formula; space group; system; functional; remark; magnetic moment [Bohr magnetons per atom]
VAu3; P63/mmc; -; LDA; not the ground state; 0.6
CaMnSb2; P4/nmm; -; HISS; not the ground state; 1.2
(0 0 1) Fe4Pt3Pd2 surface; C2/m; thickness t = 15.3 Å; TM; -; 1.6
(1 0 0) NpAu2Si2 surface; I4/mmm; thickness t = 8.3 Å; LDA; -; 0.8
(0 1 0) Ag2Cr2SiS6 surface; C2/m; thickness t = 15.4 Å; GGA-PBEsol; not the ground state; 0.5
(11-20) Fe2CoNi3 surface; P-3m1; thickness t = 7.4 Å; r²SCAN; -; 1.7
ErRu2Si2; I4/mmm; -; r²SCAN; -; 0.6
Pu2RuOsB8; Amm2; -; PBEsol+SOC; not the ground state; 0.6
MnPdP; P4/nmm; (100) surface, 9.1 Å film; optB88-vdW; -; 0.9
Ti6CrMn3Ir2; Amm2; -; r²SCAN; -; 0.2
2H-VSe2; P63/mmc; -; HSE06+D3(BJ); -; 0.3
La3Mn2N5; Immm; (010) surface, 7.5 Å film; HSE12s; not the ground state; 0.6
Mn3Fe2Co; -; slab cut parallel to the (010) plane, thickness ≈ 8 Å, indices referred to the ordered cell, Cr substituted for the outermost Mn; GGA-PBEsol; doubtful: the cells may be in different spin or electronic states, so their differences needn't come from the stated change; 1.2
RbCrVCl6; -; slab cut parallel to the (11-20) plane, ~9 Å thick, outermost Cl replaced by F; GGA-PBEsol; -; 0.7
PuOCl; P4/nmm; -; sX-LDA; -; 1.7
CoAuAgSn2; P3m1; -; LDA; -; 0.0